Q: What does MACE-MPA-0 (machine-learned potential) give for a neutral Mo-on-S antisite defect (MoS) in Mo1 S1 Te3 W1 (P3m1) (24-atom cell, from the pure elements) (remark: doubtful: it includes the strain energy of another functional's geometry)?
A: The ΔEf is 4.1 eV.